When the etch step (*O)3SiF + HCl(g) → (*O)2SiClF + *OH (HCl breaking the Si-O back bond) on amorphous SiO₂ with an OH coverage of 4.1 nm⁻² (1.45 nm² cell, Si site starting with one 1.59 Å bond to F and 1.60, 1.63 and 1.63 Å bonds to O) is calculated with transition-state theory on rev-vdW-DF2//r2SCAN+rVV10 (remark: r2SCAN+rVV10 missed its lab check on barriers; one patch of a glass that a learned potential made; one site of one small amorphous model; the reference surface relaxed to a lower form; the surface is metastable, as it has a lower form), the common logarithm of the reaction frequency per free site in s⁻¹ at 25 °C, gas supplied at 1 Torr is -15.0, the common logarithm of the reaction frequency per free site in s⁻¹ at 250 °C, gas supplied at 1 Torr is -7.5, the common logarithm of the reaction frequency per free site in s⁻¹ at 600 °C, gas supplied at 1 Torr is -3.4, the log10 of the surface reaction rate constant in s⁻¹ at 25 °C, from the adsorbed state is -11.8, the log10 of the surface reaction rate constant in s⁻¹ at 250 °C, from the adsorbed state is -1.5 and the log10 of the surface reaction rate constant in s⁻¹ at 600 °C, from the adsorbed state is 3.9. We ran transition-state theory on HSE06-D3(BJ)//r2SCAN+rVV10 on the etch step (*N)2(*NH)Si(NH2) + COF2(g) → (*N)2(*NH)SiF + NH2(COF)(g) (COF2 replacing NH2) on β-Si₃N₄(0001) surface with 6.0 NH₂ and 6.0 NH groups per nm² (1.50 nm² supercell) (remark: r2SCAN+rVV10 missed its lab check on barriers; a barrierless path may exist) and found that its common logarithm of the reaction frequency per free site in s⁻¹ at 25 °C, gas supplied at 1 Torr is -3.3, its common logarithm of the reaction frequency per free site in s⁻¹ at 250 °C, gas supplied at 1 Torr is -1.8, its common logarithm of the reaction frequency per free site in s⁻¹ at 600 °C, gas supplied at 1 Torr is -0.9, its log10 of the surface reaction rate constant in s⁻¹ at 25 °C, from the adsorbed state is 1.6, its log10 of the surface reaction rate constant in s⁻¹ at 250 °C, from the adsorbed state is 6.2 and its log10 of the surface reaction rate constant in s⁻¹ at 600 °C, from the adsorbed state is 8.7. We ran transition-state theory on r2SCAN+rVV10 on the ligand transfer F* + BCl3 → Cl* + BFCl2, which hands Cl to a top Zr atom (originally bonded to 5 F and 3 O) on fluorinated m-ZrO₂(1̄11) with 18.0 F/nm² (1.33 nm² supercell) (remark: this method missed its lab check on barriers; a higher saddle may lie on the way; the starting site has a lower form; the surface is metastable, as it has a lower form) and found that its common logarithm of the reaction frequency per free site in s⁻¹ at 150 °C, gas supplied at 1 Torr is 0.3, its common logarithm of the reaction frequency per free site in s⁻¹ at 250 °C, gas supplied at 1 Torr is 0.5, its common logarithm of the reaction frequency per free site in s⁻¹ at 350 °C, gas supplied at 1 Torr is 0.6, its log10 of the surface reaction rate constant in s⁻¹ at 150 °C, from the adsorbed state is 6.5, its log10 of the surface reaction rate constant in s⁻¹ at 250 °C, from the adsorbed state is 7.4 and its log10 of the surface reaction rate constant in s⁻¹ at 350 °C, from the adsorbed state is 8.1. When the reaction GaCH3(g) + H* → GaH(CH3)* (insertion in a surface bond) at a surface Si atom on H-covered Si(110) (1.25 nm² cell) is calculated with transition-state theory on r2SCAN+rVV10 (remark: not checked against measurements), the log10 of the number of barrier crossings per second per free site from the gas at 1 Torr and 400 °C is 0.9, the log10 of the number of barrier crossings per second per free site from the gas at 1 Torr and 600 °C is 1.2, the log10 of the number of barrier crossings per second per free site from the gas at 1 Torr and 800 °C is 1.5, the log10 of the number of barrier crossings per second per free site from the gas at 1 Torr and 1000 °C is 1.7, the base-10 logarithm of the forward reaction rate constant (s⁻¹) from the adsorbed complex at 400 °C is 8.7 and the base-10 logarithm of the forward reaction rate constant (s⁻¹) from the adsorbed complex at 600 °C is 9.4. We ran transition-state theory on rev-vdW-DF2//r2SCAN+rVV10 on the etch step HBr(g) → Br (on 1 Mo) + H (on 2 Mo) (HBr splitting its H-Br bond, starting over Mo and S) on monolayer MoS2, with one top S in 16 missing (1.40 nm² supercell) (remark: not checked against measurements) and found that its common logarithm of the reaction frequency per free site in s⁻¹ at 25 °C, gas supplied at 1 Torr is 0.3, its common logarithm of the reaction frequency per free site in s⁻¹ at 250 °C, gas supplied at 1 Torr is 1.5, its common logarithm of the reaction frequency per free site in s⁻¹ at 600 °C, gas supplied at 1 Torr is 2.4, its log10 of the surface reaction rate constant in s⁻¹ at 25 °C, from the adsorbed state is 5.8, its log10 of the surface reaction rate constant in s⁻¹ at 250 °C, from the adsorbed state is 8.7 and its log10 of the surface reaction rate constant in s⁻¹ at 600 °C, from the adsorbed state is 10.2. We ran transition-state theory on RPBE//r2SCAN+rVV10 on the ligand transfer F* + SiHCl(CH3)2 → H* + SiFCl(CH3)2, which hands H to a top Hf atom (originally bonded to 5 F and 1 O) on amorphous HfO2 with 6.7 F per nm² (1.19 nm² cell) (remark: r2SCAN+rVV10 missed its lab check on barriers; a higher saddle may lie on the way; one patch of a glass that a learned potential made; the barrier may be largely the molecule's release from another site; the products lie above the transition state; the surface is metastable, as it has a lower form; this method's largest rise lies between other states) and found that its common logarithm of the reaction frequency per free site in s⁻¹ at 150 °C, gas supplied at 1 Torr is -14.3, its common logarithm of the reaction frequency per free site in s⁻¹ at 250 °C, gas supplied at 1 Torr is -11.6 and its common logarithm of the reaction frequency per free site in s⁻¹ at 350 °C, gas supplied at 1 Torr is -9.7. We ran transition-state theory on rev-vdW-DF2//r2SCAN+rVV10 on the etch step (*Ge)2(*GeH)Si(OH) + HBr(g) → (*Ge)2(*GeH)SiBr + H2O(g) (HBr replacing OH) on Si₀.₅Ge₀.₅(100) with each Si–Ge dimer capped by OH at Si and H at Ge, alternating sides along the row (Si site with initial bond lengths Si-O 1.66 Å and Si-Ge 2.39, 2.39, 2.46 Å, breaking the 1.66 Å bond, 1.22 nm² cell) (remark: r2SCAN+rVV10 missed its lab check on barriers; one random arrangement of the alloy) and found that its decadic logarithm of the barrier-crossing frequency per vacant site in s⁻¹ from the gas at 1 Torr and 25 °C is -2.0, its decadic logarithm of the barrier-crossing frequency per vacant site in s⁻¹ from the gas at 1 Torr and 250 °C is -0.3, its decadic logarithm of the barrier-crossing frequency per vacant site in s⁻¹ from the gas at 1 Torr and 600 °C is 0.7, its log10 k (k in s⁻¹, reaction from the adsorbed state, 25 °C) is 1.4, its log10 k (k in s⁻¹, reaction from the adsorbed state, 250 °C) is 6.1 and its log10 k (k in s⁻¹, reaction from the adsorbed state, 600 °C) is 8.5. When the reaction H2O(g) → OH* + H* (dissociative adsorption) at two bonded surface atoms (bare Ge and bare Ge) on Ge(110) with H termination away from the reaction site (1.36 nm² supercell) is calculated with transition-state theory on r2SCAN+rVV10 (remark: this method missed its lab check on barriers), the log10 of the number of barrier crossings per second per free site from the gas at 1 Torr, 300 °C is -0.5, the log10 of the number of barrier crossings per second per free site from the gas at 1 Torr, 400 °C is -0.1, the log10 of the number of barrier crossings per second per free site from the gas at 1 Torr, 500 °C is 0.2, the log10 of the surface reaction rate constant in s⁻¹, starting from the adsorbed state, at 300 °C is 4.5, the log10 of the surface reaction rate constant in s⁻¹, starting from the adsorbed state, at 400 °C is 5.6 and the log10 of the surface reaction rate constant in s⁻¹, starting from the adsorbed state, at 500 °C is 6.5. When the reaction SiH4(g) → SiH3* + H* (dissociative adsorption) at the two atoms of one dimer (bare Si and bare Si) on clean Si(001)-(2×1) with one C substituted at the closest like top-layer site that is not bonded to the reaction site (2.36 nm² supercell) is calculated with transition-state theory on RPBE//r2SCAN+rVV10 (remark: r2SCAN+rVV10 missed its lab check on barriers), the log10 of the number of barrier crossings per second per free site from the gas at 1 Torr, 400 °C is 0.6, the log10 of the number of barrier crossings per second per free site from the gas at 1 Torr, 600 °C is 1.1, the log10 of the number of barrier crossings per second per free site from the gas at 1 Torr, 800 °C is 1.5 and the log10 of the number of barrier crossings per second per free site from the gas at 1 Torr, 1000 °C is 1.8. When the ligand transfer F* + Zn(CH3)2 → CH3* + ZnF(CH3), which hands CH3 to a top Zn atom (originally bonded to 4 F and 1 O) on surface-fluorinated wurtzite ZnO(101̄0), θ(F) = 11.9 nm⁻² (1.34 nm² supercell) is calculated with transition-state theory on HSE06-D3(BJ)//r2SCAN+rVV10 (remark: r2SCAN+rVV10 missed its lab check on barriers; other bonds change too; the products lie above the transition state; the surface is metastable, as it has a lower form), the common logarithm of the reaction frequency per free site in s⁻¹ at 150 °C, gas supplied at 1 Torr is 4.1, the common logarithm of the reaction frequency per free site in s⁻¹ at 250 °C, gas supplied at 1 Torr is 3.6, the common logarithm of the reaction frequency per free site in s⁻¹ at 350 °C, gas supplied at 1 Torr is 3.3, the log10(k/s⁻¹) from an intermediate at 150 °C is 7.2, the log10(k/s⁻¹) from an intermediate at 250 °C is 8.2 and the log10(k/s⁻¹) from an intermediate at 350 °C is 8.9. When the reaction N-AlCl2* + N2H4 → N-AlCl(NHNH2)* + HCl (co-reactant's ligand exchange; following N-H* + AlCl3 → N-AlCl2* + HCl; the grafted Al is bonded to one N and two NH2 of the surface) on AlN(101̄0) with NH₂ on every surface Al and H on every surface N, one per atom (0.93 nm² supercell) is calculated with transition-state theory on HSE06-D3(BJ)//r2SCAN+rVV10 (remark: r2SCAN+rVV10 missed its lab check on barriers; a higher saddle may lie on the way; the products lie above the transition state), the log10 of the number of barrier crossings per second per free site from the gas at 1 Torr, 100 °C is -4.3, the log10 of the number of barrier crossings per second per free site from the gas at 1 Torr, 200 °C is -3.3, the log10 of the number of barrier crossings per second per free site from the gas at 1 Torr, 300 °C is -2.6, the log10 of the number of barrier crossings per second per free site from the gas at 1 Torr, 400 °C is -2.1, the log10 of the surface reaction rate constant in s⁻¹, starting from the adsorbed state, at 100 °C is -1.4 and the log10 of the surface reaction rate constant in s⁻¹, starting from the adsorbed state, at 200 °C is 1.3. When the ligand transfer F* + GeCl4 → Cl* + GeFCl3, which hands Cl to a top Zr atom (originally bonded to 6 F) on β-ZrF₄ (100) surface (1.54 nm² supercell) is calculated with transition-state theory on rev-vdW-DF2//r2SCAN+rVV10 (remark: r2SCAN+rVV10 missed its lab check on barriers; the products lie above the transition state), the common logarithm of the reaction frequency per free site in s⁻¹ at 150 °C, gas supplied at 1 Torr is -4.4, the common logarithm of the reaction frequency per free site in s⁻¹ at 250 °C, gas supplied at 1 Torr is -3.6, the common logarithm of the reaction frequency per free site in s⁻¹ at 350 °C, gas supplied at 1 Torr is -2.9, the log10 of the surface reaction rate constant in s⁻¹ at 150 °C, from the adsorbed state is 3.6, the log10 of the surface reaction rate constant in s⁻¹ at 250 °C, from the adsorbed state is 5.1 and the log10 of the surface reaction rate constant in s⁻¹ at 350 °C, from the adsorbed state is 6.2.